Computed values

crystal & symmetry & case & functional & remark & ²⁷Al Fermi contact coupling A$_{iso}$ [MHz] & ²⁷Al anisotropic hyperfine constant b (A∥ = a + 2b) [MHz] \\
\hline
2H-AlN & - & Hf-Ti pair ($\mathrm{Hf_{Al}}$–$\mathrm{Ti_{Al}}$), charge 0, spin 1, about C1 symmetry, nucleus: Al with 4 N at 1.85 to 1.90 Å, 3.15 Å from the atom with the most spin & HSE06 & the isotropic part lacks core polarization & 19.8 & 1.17 \\
alpha-Al$_2$O$_3$ & No. 167 & Ga-O pair ($\mathrm{Ga_{Al}}$–$\mathrm{O_{i}}$), charge -1, spin 1/2, about C1 symmetry, nucleus: Al with 6 O at 1.83 to 2.05 Å, 1.85 Å from the atom with the most spin & HSE06 & this charge is never the stable one; the isotropic part lacks core polarization & -13.2 & 0.78 \\